RbTmBr4 in C2/c, #15 by r²SCAN+rVV10 => average partial charge on rubidium by Bader partitioning 0.87 e, average partial charge on thulium by Bader partitioning 2.03 e, average partial charge on bromine by Bader partitioning -0.73 e